Simulation summary

crystal	symmetry	functional	remark	result
C$_8$Si$_7$Ti	P3m1	GFN1-xTB (tight binding)	-	mean electron mass 1.70 m_e
BaSrHf2O6	Fm-3m	r²SCAN0	doubtful: it includes the strain energy of another functional's geometry	energy relative to the P4/mmm order with 33% unlike pairs 4.634 meV/atom